At the r2SCAN level, a film with its surfaces parallel to the (100) planes of titanium monosilicide (TiSi) (about 11 Å thick, with Hf for the outermost Ti) (remark: doubtful) shows a DOS within ~0.2 eV of E$_F$ of 0.481 states/eV per atom.
According to LDA, Y2AlSi2 (Immm) has a DOS within ~0.2 eV of E$_F$ of 0.474 states/eV per atom.
At the vdW-DF2 level, the (001) surface of rock-salt HfC (Fm-3m) (9.2 Å film) shows a DOS within ~0.2 eV of E$_F$ of 0.157 states/eV per atom.
According to r²SCAN+D3(BJ), a freestanding sheet of CuSnO$_2$ (copper tin oxide) (P4mm) (2 layers) (remark: doubtful) has a DOS within ~0.2 eV of E$_F$ of 0.250 states/eV per atom.
At the r2SCAN level, the (010) surface of PtPdSi2 (Pmc21) (12.0 Å film) shows a DOS within ~0.2 eV of E$_F$ of 0.427 states/eV per atom.
According to LDA, L12 MgAg$_3$(111) (Pm$\bar{3}$m) (9.4 Å film) (remark: doubtful) has a DOS within ~0.2 eV of E$_F$ of 0.463 states/eV per atom.
According to LDA, the (11$\bar{2}$0) surface of SnHfGe$_2$ (tin hafnium germanide) (R3m) (4.3 Å film) (remark: doubtful: the cells may differ in a second way, such as a distortion that only some of them made, so their differences needn't come from the stated change) has a DOS within ~0.2 eV of E$_F$ of 0.548 states/eV per atom.
At the rev-vdW-DF2 level, intermetallic TiNb$_3$Ru$_6$Al$_2$(10$\bar{1}$0) (P$\bar{3}$m1) (7.5 Å film) shows a DOS within ~0.2 eV of E$_F$ of 0.692 states/eV per atom.
At the PBE+D3(BJ) level, vulcanite (CuTe) (Pmmn) shows a DOS within ~0.2 eV of E$_F$ of 0.345 states/eV per atom and a ⟨v$_F$⟩ of 7.101 10⁵ m/s.
According to PBEsol, the (100) surface of Co3Pd (Imm2) (7.7 Å film) has a DOS within ~0.2 eV of E$_F$ of 1.087 states/eV per atom, an electron spin polarization in an energy window around E$_F$ of -82.57 % and a largest atomic spin magnetic moment of 2.015 Bohr magnetons.
At the RPBE level, the (10-10) surface of PdTe2 (P-3m1) (7.1 Å film) shows a DOS within ~0.2 eV of E$_F$ of 0.248 states/eV per atom.
According to RPBE, B2 NiAl (Pm-3m) has a DOS within ~0.2 eV of E$_F$ of 0.415 states/eV per atom and a ⟨v$_F$⟩ of 6.973 10⁵ m/s.
According to PBEsol, the (100) surface of D023 ZrAl3 (I4/mmm) (6.0 Å film) has a DOS within ~0.2 eV of E$_F$ of 0.709 states/eV per atom.
According to PBEsol+D3(BJ), 2H Cu$_3$Al martensite(100) (8.5 Å film) has a DOS within ~0.2 eV of E$_F$ of 0.383 states/eV per atom.
According to WC, TiGeSi (Fdd2) has a DOS within ~0.2 eV of E$_F$ of 0.354 states/eV per atom.
According to PBEsol, the (001) surface of Ti2WSi6 (C222) (6.5 Å film) has a DOS within ~0.2 eV of E$_F$ of 0.869 states/eV per atom.
At the PBE level, β-PdCu(110) (12.8 Å film) (remark: doubtful) shows a DOS within ~0.2 eV of E$_F$ of 0.731 states/eV per atom.
According to r²SCAN+SOC, beta-Sn-type indium(III) antimonide(100) (5.8 Å film) has a DOS within ~0.2 eV of E$_F$ of 0.356 states/eV per atom.
According to PBE, the (11-20) surface of WC-type VN (P-6m2) (6.8 Å film) has a DOS within ~0.2 eV of E$_F$ of 0.664 states/eV per atom.
At the PBEsol+SOC level, intermetallic HfCu (Pm$\bar{3}$m) shows a DOS within ~0.2 eV of E$_F$ of 1.449 states/eV per atom and a ⟨v$_F$⟩ of 2.596 10⁵ m/s.
According to PBE, omega-phase titanium(0001) (6.5 Å film) has a DOS within ~0.2 eV of E$_F$ of 1.297 states/eV per atom.
According to LDA (VWN), intermetallic VAg$_3$ (Pm$\bar{3}$m) has a DOS within ~0.2 eV of E$_F$ of 0.760 states/eV per atom, a ⟨v$_F$⟩ of 3.259 10⁵ m/s, an electron spin polarization in an energy window around E$_F$ of 35.06 % and a largest atomic spin magnetic moment of 2.636 Bohr magnetons.
At the r2SCAN level, Hf$_2$CSi (Imm2) shows a DOS within ~0.2 eV of E$_F$ of 0.683 states/eV per atom and a ⟨v$_F$⟩ of 3.428 10⁵ m/s.
At the RPBE level, the (10-10) surface of HfNi2Sb (P63/mmc) (3.7 Å film) shows a DOS within ~0.2 eV of E$_F$ of 1.088 states/eV per atom.